Calculated properties

Calculations on Zn/Hf co-substituted wurtzite AlN with cation-site fractions of 16.7% Zn and 16.7% Hf ((0001) thin film under -3% biaxial strain, one quasirandom Al32Zn8Hf8N48 supercell) with r²SCAN+rVV10 yield a mean in-plane Born effective charge of N (plane normal to c) of -2.66 e and a Z*_33(N), mean, with axis 3 along c of -2.80 e. Calculations on Ca/Ti co-substituted wurtzite AlN with cation-site fractions of 16.7% Ca and 16.7% Ti ((0001) thin film under 0% biaxial strain, one quasirandom Al32Ca8Ti8N48 supercell) with r²SCAN+rVV10 yield a mean in-plane Born effective charge of N (plane normal to c) of -2.71 e and a Z*_33(N), mean, with axis 3 along c of -2.83 e.